First-principles data

Task: estimate the r2SCAN+rVV10 result for ordered In$_{0.5}$Ga$_{0.5}$I$_2$ (space group No. 52).
Answer: calculated density 4.80 g/cm3, signed distance to the hull of all other phases (positive above) -2 meV atom⁻¹ and E$_{coh}$ 2.47 eV per atom

Q: What does PBEsol give for ZrMo$_3$N$_6$ (space group No. 193)?
A: The E$_f$ is -0.81 eV per atom.

Task: estimate the the study of doping limits (r2SCAN, against HSE06's band edges) result for Ba$_5$Ag$_2$(TeO$_6$)(PO$_4$)$_2$ (space group No. 166).
Answer: E$_{CBM}$ − E$_{pin}$ for n-type doping 2.37 eV

Q: What does r2SCAN give for Ag$_3$Nb$_4$S$_8$ (space group No. 186)?
A: The net spin moment is 0.00 μB per atom.

Task: estimate the r2SCAN+U result for Ni$_4$In$_2$RhSbO$_{12}$ (space group No. 146).
Answer: incompressibility 176 GPa

Task: estimate the r2SCAN result for Al$_7$Ta$_{16}$NbO$_{48}$ (space group No. 69).
Answer: net spin moment 0.06 μB per atom

Task: estimate the r2SCAN result for Ta3W4C3 (space group P4/nmm).
Answer: E$_f$ -0.41 eV per atom

Q: What does r2SCAN+rVV10 give for V$_2$O$_5$ (space group No. 12)?
A: The calculated density is 3.50 g/cm3, the signed distance to the hull of all other phases (positive above) is 15 meV atom⁻¹ and the E$_{coh}$ is 5.94 eV per atom.
When V2O5 (orthorhombic, Pmmn) is measured, the density is 3.35 g/cm³ (theoretical density) and the cohesive energy is 3802 kJ/mol (atomization energy at 0 K).

Q: What does r2SCAN+rVV10 give for TaGa3 (space group I4/mmm)?
A: The E$_f$ is -0.23 eV per atom.

Task: estimate the r2SCAN result for Li8NbO6 (space group P-1).
Answer: particle elongation (Gibbs–Wulff construction) 1.18, ECS flatness 1.6, percentage of total facet area from the dominant form in the equilibrium morphology 42 % and mean specific surface energy of the Wulff polyhedron 0.70 J m⁻²

Task: estimate the r2SCAN result for Cs$_2$Pd$_3$Ir$_6$Te$_{12}$ (space group No. 162).
Answer: E$_f$ -0.37 eV per atom

Q: What does r2SCAN give for cubic Mg$_2$Ge?
A: The calculated density is 3.12 g/cm3, the signed distance to the hull of all other phases (positive above) is -101 meV atom⁻¹ and the E$_{coh}$ is 2.79 eV per atom.
Experimentally, it has a density of 3.08 g/cm³ (antifluorite).

Task: estimate the r2SCAN result for Sm$_2$Ni$_2$In (space group No. 65) (remark: 4f levels left out).
Answer: computed E$_g$ 0.00 eV

Q: What does r2SCAN+rVV10 give for KBaCa$_3$Co$_8$GaGe$_7$ (space group No. 107)?
A: The volume per atom is 19.0 Å³/atom.

Task: estimate the PBEsol result for Tl$_2$Sc$_6$Sb$_3$Te$_6$ (space group No. 162).
Answer: E$_f$ -0.95 eV per atom

Q: What does r2SCAN+rVV10 give for CsCaAs (space group No. 129)?
A: The incompressibility is 24 GPa.

Task: estimate the r2SCAN+rVV10 result for a KBa$_7$Bi$_3$Te$_3$(3$\bar{1}$$\bar{2}$1) slab (space group No. 146).
Answer: surface energy σ 0.56 J m⁻²

Task: estimate the HSE06 result for InAl$_2$N$_3$ (space group No. 169).
Answer: computed smallest direct gap 3.20 eV and computed band gap with SOC 3.20 eV

Task: estimate the r2SCAN result for LiAgGa$_2$O$_4$ (space group No. 164).
Answer: E$_f$ -1.80 eV per atom

Q: What does PBEsol give for Mg$_3$WO$_6$ (space group No. 148) (compare: mixture)?
A: The PBEsol band gap is 3.33 eV.

Task: estimate the r2SCAN result for Sc$_2$TiWN$_4$ (space group No. 59).
Answer: E$_f$ -1.73 eV per atom

Task: estimate the DD-RSH-CAM with spin-orbit coupling result for SrCa$_2$Cd$_2$As$_2$Se$_2$ (space group No. 166).
Answer: computed E$_g$ 1.98 eV

Task: estimate the r2SCAN+U result for a GaVO$_4$(01$\bar{1}$1) slab (space group No. 152).
Answer: surface energy σ 0.85 J m⁻²

Q: What does r2SCAN give for a La$_2$OS(10$\bar{1}$4) slab (space group No. 166)?
A: The surface energy σ is 0.77 J m⁻².